crystal & system & method & remark & result \\
\hline
reaction Mo((CH3)3CN)* → Mo(CH3C(CH2)(CH3)N)* + H* on Si-terminated Mo5Si3(110) & - & harmonic transition-state theory on optB88-vdW//rev-vdW-DF2 & the same calculation in rev-vdW-DF2 missed its lab check on barriers & log10 of the forward rate constant in s⁻¹ at 200 °C -8.5; log10 of the forward rate constant in s⁻¹ at 300 °C -4.8; log10 of the forward rate constant in s⁻¹ at 400 °C -2.2; log10(k_rev/s⁻¹) at 300 °C, per site at unit coverages -5.2 \\
polar orthorhombic (Pca21) ZrO2 with Y on 6.25% of the cation sites and compensating vacancies on 1.56% of the O sites & (111) film, in-plane biaxial strain +1%, a single quasi-random Zr30Y2O63 configuration & r2SCAN+rVV10 & - & average AIM (Bader) charge of Y 2.24 e; average AIM (Bader) charge of Zr 2.69 e; average AIM (Bader) charge of O -1.35 e \\